{"compound": "monoclinic Br4Cl2TiTl2", "space_group": "C2/m", "system": "(001)-oriented surface, slab thickness = 11.7 Å", "method": "r²SCAN+rVV10+SOC", "electron affinity χ [eV]": 5.0}
{"compound": "rhombohedral Hf3N8Zr5", "space_group": "R-3m", "system": "Ta_Zr (site 3 of 3), 1 of 10 replaced", "method": "r2SCAN", "length of lattice vector a [Å]": 6.432, "length of lattice vector c [Å]": 15.79, "⟨dNN⟩ (dopant site, 6-fold coordination) [Å]": 2.276, "volume change per atom [%]": -0.851}
{"compound": "hexagonal Ge3Ir2Ti3", "space_group": "P-62m", "system": "Ga_Ge, 1 of 9 replaced", "method": "BLYP", "density of states within about 0.4 eV of the Fermi energy [states/eV per atom]": 0.664}
{"compound": "monoclinic Al2C4TaTi", "space_group": "C2/m", "system": "(010)-oriented surface, slab thickness = 7.7 Å", "method": "PBEsol", "calculated energy band gap [eV]": 0.0}
{"compound": "orthorhombic AuBaMg2Si", "space_group": "Fmm2", "method": "MS-PBEl", "volume [Å³/atom]": 25}
{"compound": "monoclinic Ag2GeIn2O6", "space_group": "C2/m", "method": "PBEsol", "lowest zone-center optical phonon frequency (negative if imaginary) [cm-1]": 41.00}
{"compound": "trigonal Au2BiCu4Sn5", "space_group": "P3m1", "system": "v_Au^0 (site 1 of 2), supercell of 36 atoms", "method": "r2SCAN", "mean outward relaxation of the nearest neighbours around the defect [Å]": -0.113, "maximum change in position of a host atom [Å]": 0.129}
{"compound": "cubic In4LaRh3", "space_group": "Im-3m", "method": "LAK", "volume [Å³/atom]": 21}